r2SCAN meta-GGA gives the (112) Ta2Mo3 surface [I4/mmm] a surface energy of 3.2 J/m^2.
r2SCAN+U predicts that a neutral O vacancy in CrThSbO6 [P-31c] has a vacancy-induced Δμ_tot of 0.00 μB.
r2SCAN meta-GGA gives Zr2Co2In [P4/mbm] a shear modulus of 61 GPa and a Young modulus of 157 GPa.
r2SCAN meta-GGA predicts that the (112) Lu2Ni2Al surface [Immm] (no spin) has an electron work function of 3.8 eV.
r2SCAN+rVV10 gives RuAsS [P21] a B0 of 154 GPa.
r2SCAN meta-GGA gives the (010) Ca3Ga3Si2 surface [Cmcm] a surface energy of 0.6 J/m^2.
an optimally tuned hybrid with spin-orbit coupling predicts that ordered CdTe0.5Se0.5 [I-42d] has a calculated energy band gap of 1.7 eV.
r2SCAN+rVV10 gives Sr3Au2 [R-3] a B0 of 32 GPa.
r2SCAN meta-GGA gives the (401) Ti4CO5 surface [C2/m] a surface energy of 1.1 J/m^2.
HSE06 hybrid DFT predicts that magnesium orthovanadate [Cmce] has a calculated smallest direct band-gap energy Eg,dir of 5.00 eV. Experimentally, it has an optical gap of 3.85 eV (fundamental absorption boundary, optical absorption).
r2SCAN meta-GGA gives Mn4Co3 [R-3] a largest atomic magnetic moment of 3.44 μB, a saturation magnetisation μ_0M_s of 1.83 T and a magnitude of the spin polarisation of the Fermi-level density of states of 86 %.
r2SCAN meta-GGA gives the (001) surface of Mn4Ni15Sb [P4/mmm] a ΔE_ads(H2O) at the r²SCAN level of -0.53 eV, a ΔE_ads(NH3) at the r²SCAN level of -0.76 eV and an E_ads(H2O) − E_ads(NH3) (r2SCAN) of 0.226 eV.
HSE06 hybrid DFT predicts that TlSc15Ta16O64 [C2] has a calculated band-gap energy (incl. SOC) of 4.89 eV.
r2SCAN meta-GGA predicts that Cu7Ag2 [I4/mmm] has a total magnetic moment per atom of 0.0 Bohr magnetons per atom.
r2SCAN meta-GGA predicts that KCu7Ga8O16 [C2/m] has a D_calc of 5.99 g/cc, an E_compound − E_competing phases of 60 meV atom⁻¹ and an energy of cohesion of 4.52 eV atom⁻¹.
vdW-DF3-opt2 gives Nb5Se2 [I4/mmm] a total magnetic moment per atom of 0.0 Bohr magnetons per atom.